Q: What does rev-vdW-DF2 give for HfSSe stacked AbC BaC on a ZrS2 layer, its S side down and Se side up (S-Hf-Se) (sites labeled bottom to top, uppercase for anions and lowercase for cations, strained to the same lattice parameter) (remark: not checked against measurements; sensitive to the choice of valence shells)?
A: The E − E(AbC AcB) is 1.31 meV per unit cell and the interlayer distance between facing atomic planes is 3.008 Å.

Q: What does r2SCAN+rVV10 give for ZrSSe (S-Zr-Se from the top) on ZrS2 in the AbC CbA stacking (sites labeled bottom to top, uppercase for anions and lowercase for cations, strained to the same lattice parameter) (remark: not checked against measurements)?
A: The E − E(AbC AcB) is 65.60 meV per unit cell, the interlayer distance between facing atomic planes is 3.635 Å and the potential step ΔV (upper minus lower vacuum) is 83.8 mV.

Q: What does r2SCAN+rVV10 give for a bilayer of PtSSe (S-Pt-Se from the bottom) midway between AbC AcB and AbC BaC stacking (registry given bottom first, anions in caps) (remark: not checked against measurements)?
A: The E − E(AbC AcB) is 19.34 meV per unit cell, the interlayer distance between facing atomic planes is 3.087 Å and the potential step ΔV (upper minus lower vacuum) is 1272.3 mV.

Q: What does HSE06-D3(BJ) on r2SCAN+rVV10 geometries give for PtSSe (Se-Pt-S from the top) on PtS2 in the AbC CbA stacking (sites labeled bottom to top, uppercase for anions and lowercase for cations, strained to the same lattice parameter) (remark: not checked against measurements; sensitive to the layer spacing, which this method didn't relax)?
A: The E − E(AbC AcB) is 182.94 meV per unit cell.

Task: estimate the rev-vdW-DF2 result for a bilayer of HfSSe (Se-Hf-S from the bottom) on HfSSe (S-Hf-Se from the bottom) in AbC CbA stacking (registry given bottom first, anions in caps) (remark: not checked against measurements; sensitive to the choice of valence shells).
Answer: E − E(AbC AcB) 68.63 meV per unit cell and interlayer distance between facing atomic planes 3.646 Å

Task: estimate the optB86b-vdW result for a bilayer of BiTeBr (Br-Bi-Te from the bottom) on BiTeBr (Te-Bi-Br from the bottom) in AbC CbA stacking (sites lettered from the bottom, anions in capitals) (remark: not checked against measurements; sensitive to the choice of valence shells).
Answer: E − E(AbC AcB) 83.72 meV per unit cell and interlayer distance between facing atomic planes 3.710 Å

Task: estimate the r2SCAN+rVV10 result for AP-stacked bilayer MgCl2 with the top layer moved along the long cell diagonal by 5/12 of its length, starting from AbC CbA stacking (sites lettered from the bottom, anions in capitals, AbC AcB is at 1/3) (remark: not checked against measurements).
Answer: E − E(AbC AcB) 5.55 meV per unit cell, interlayer distance between facing atomic planes 3.176 Å and potential step ΔV (upper minus lower vacuum) -8.1 mV

Task: estimate the r2SCAN+rVV10 result for a bilayer of ZrSSe (Se-Zr-S from the bottom) on ZrSSe (S-Zr-Se from the bottom) with its upper layer shifted 1/6 of the cell's long diagonal from AbC CbA stacking (sites lettered from the bottom, anions in capitals, AbC AcB is at 1/3) (remark: not checked against measurements).
Answer: E − E(AbC AcB) 42.21 meV per unit cell, interlayer distance between facing atomic planes 3.472 Å and potential step ΔV (upper minus lower vacuum) 15.0 mV